DFT results

r²SCAN+rVV10 with HSE06 band edges predicts that a fcc Rh(100) contact to tetragonal SnO(001) (remark: this method failed a lab check: a barrier's change between two metals on one substrate) has an n-type Schottky barrier of 0.21 eV and a p-type Schottky barrier of 0.04 eV.

r²SCAN+rVV10 with HSE06 band edges gives a tetragonal ZrAl3(101) contact to cubic InAs(110) (remark: this method failed a lab check: a barrier's change between two metals on one substrate) an n-type Schottky barrier of -0.17 eV and a p-type Schottky barrier of 0.46 eV.

r²SCAN with hybrid band edges gives GaN covered by Nd2O3 (remark: a learned potential made the glass; this method failed a lab check: barrier for electrons; 4f levels left out) a ΔEc (Nd2O3 relative to GaN) of 1.669 eV.

r²SCAN with HSE06 band edges gives a film of NbGe2 on AlN(000-1) (remark: this method failed its lab check) an n-type Schottky barrier of 2.57 eV and a p-type Schottky barrier of 3.04 eV.

r²SCAN with hybrid band edges predicts that Si covered by Sc0.7Ca0.3O1.35 (remark: a learned potential made the glass; this method failed its lab check) has a ΔEc (Sc0.7Ca0.3O1.35 relative to Si) of 1.693 eV and a ΔEv (hole barrier) of 2.948 eV.

r²SCAN+rVV10 with HSE06 band edges gives P21/m HfTe3(001) on F-43m CdTe(110) (remark: this method failed a lab check: a barrier's change between two metals on one substrate) an n-type Schottky barrier of 0.81 eV and a p-type Schottky barrier of 0.49 eV.

r²SCAN+rVV10 with HSE06 band edges predicts that a tetragonal TiH2(112) contact to rhombohedral LiNbO3(11-20) (remark: this method failed a lab check: a barrier's change between two metals on one substrate) has an n-type Schottky barrier of 0.52 eV and a p-type Schottky barrier of 4.52 eV.

r²SCAN with HSE06 band edges gives a film of ErGa3 on 3C-SiC(110) (remark: this method failed its lab check; 4f levels left out) an n-type Schottky barrier of 0.65 eV and a p-type Schottky barrier of 1.58 eV.